According to r2SCAN, an O atom (bonded to 2 In and 2 Zn; 2.80 Å from the defect) at an O vacancy (charge 0; the missing O was bonded to 2 In, 1 Ga and 1 Zn; nearest metals In at 2.3 Å, In at 2.4 Å, Zn at 2.5 Å, Ga at 3.0 Å and Zn at 3.2 Å) in amorphous In-Ga-Zn-O (In:Ga:Zn = 2:1:3) (remark: such values missed their lab check; a learned potential made the glass) has a quadrupole coupling C_Q of ¹⁷O of 2.73 MHz and a field-gradient asymmetry η of 0.41.

According to PBEsol on r²SCAN geometries, Ni diffusion by exchange with a vacancy in Ti in P63/mmc (on Ti's site, paired with a vacancy of Ti) (remark: not checked against measurements) has a solute-vacancy binding energy (positive if they attract) of 0.07 eV.

According to r²SCAN with HSE06 band edges, the B interstitial (B_i) in ZrSiO4 in I41/amd (remark: a lower state may be missing; the host's gap may be too narrow) has a transition level above valence band (+1/-1) of 5.03 eV and a transition level below conduction band (+1/-1) of 1.42 eV.

According to r²SCAN+rVV10, the ligand transfer Cl* + Hacac → acac* + HCl, which hands acac to a top La atom (originally bonded to 8 Cl) on LaCl3(10-10) (1.96 nm² cell) has a zero-point correction to the activation barrier (from the adsorbed state) of -0.13 eV, a zero-point correction to the transition-state energy (relative to the separated reactants) of -0.06 eV, a zero-point correction to the adsorption energy before reaction of 0.07 eV and a zero-point correction to the reaction energy (from the separated reactants to the separated products) of -0.11 eV.

According to r²SCAN+rVV10, the etch step SF4(g) → F (on 1 W) + SF3 (on 1 O) (SF4 breaking its S-F bond) on clean (001) facet of m-WO3 (1.08 nm² cell) has a F-S distance at the transition state (a bond that the reaction breaks) of 2.11 Å and a lower bound on the transition state's imaginary frequency of 236 cm-1.

According to LC-ωPBE-D3(BJ)/SMD//B3LYP-D4 with no outer waters, the aqueous conversion of [CeF2(OH)(H2O)5]⁺ (dodecahedral, singlet) to [CeF2(OH)(H2O)4]⁺ (capped trigonal prismatic, singlet) (balanced by liquid water) (remark: not checked against measurements) has a standard Gibbs energy change at 25 °C of -7.6 kJ/mol.

According to LAK on r²SCAN geometries, a Ga atom (bonded to 5 O; 2.35 Å from the defect) at interstitial H (charge -1; as a hydroxyl; nearest metals Ga at 2.3 Å, Ga at 2.5 Å, In at 2.6 Å, Ga at 2.6 Å and In at 2.9 Å) in amorphous In-Ga-O with In:Ga = 1:1 (remark: such values missed their lab check; a learned potential made the glass; metals trap two of the electrons, and in HSE06 such forms are almost never as stable as charge +1; includes a lasting rearrangement of the glass) has a quadrupole coupling C_Q of ⁷¹Ga of 9.6 MHz.

At the HSE06 on r²SCAN geometries level, an In atom (bonded to 6 O; 3.37 Å from the defect) at an O vacancy holding one H (charge -1; as H on metal; the missing O was bonded to 1 In, 1 Ga and 2 Zn; nearest metals Zn at 1.9 Å, Zn at 2.0 Å, Ga at 2.2 Å, In at 2.2 Å and Ga at 3.4 Å) in amorphous In-Ga-Zn oxide (In:Ga:Zn = 1:4:1) (remark: such values missed their lab check, which had only other elements; a learned potential made the glass; metals trap two of the electrons, and in HSE06 such forms are almost never as stable as charge +1; includes a lasting rearrangement of the glass; the sign means little, as η is near 1) shows a quadrupole coupling C_Q of ¹¹⁵In of -256 MHz.

According to HSE06 on r²SCAN geometries, an O atom (bonded to 1 In, 1 Ga and 2 Zn at 1.81 to 2.24 Å) in amorphous In-Ga-Zn-O (In:Ga:Zn = 1:2:1) (defect-free, quenched sample 5) (remark: such values missed their lab check; a learned potential made the glass) has a quadrupole coupling C_Q of ¹⁷O of 2.16 MHz.

According to transition-state theory on RPBE//r²SCAN+rVV10, the reaction Ga(CH3)3(g) + H* → Ga(CH3)2* + CH4(g) (exchange with a surface group; the two bonds swap partners) at a surface Sn atom next to Ge on H/Ge(001)-(2×1) (2.56 nm² cell) (remark: not checked against measurements) has a log10 of the rate of crossing the barrier in s⁻¹ (from the gas at 1 Torr, per free site, 300 °C) of -9.7, a log10 of the rate of crossing the barrier in s⁻¹ (from the gas at 1 Torr, per free site, 400 °C) of -8.2 and a log10 of the rate of crossing the barrier in s⁻¹ (from the gas at 1 Torr, per free site, 500 °C) of -7.1.

At the PBEsol level, the band of the torsion of OH2 bonded to Al (mixed with the Al-O stretch of OH bonded to Al; one mode per cell) on AlN(0001) surface with 75% of the surface Al sites terminated by OH and 25% by H2O (1.0 nm² cell) (remark: not checked against measurements; the slab has an unscreened polarization field; rough, from few k-points) shows an infrared intensity (per cell, summed over both in-plane directions) of 220 km/mol.

According to LC-ωPBE-D3(BJ)/SMD//B3LYP-D4, hydrolysis of the Mo–O bond in the MoO3 cluster model MoO2(OH)-OMoO2OH by H2O in aqueous solution (no further explicit waters, etchant at 1 mol/L, hydrolysis) (remark: this method missed its lab check; the change with temperature is unreliable; the metal has fewer neighbors than in many solids, so may react far more easily than its film; the metal may hold too few waters; ωB97M-V's barriers on metals are below measured ones; forms with a further bridge, which can be much lower, were left out) has a log10 of the Eyring rate per bond in s⁻¹ (80 °C, in pure water) of 6.8 and a log10 of the Eyring rate per bond in s⁻¹ (160 °C, in pure water) of 7.1.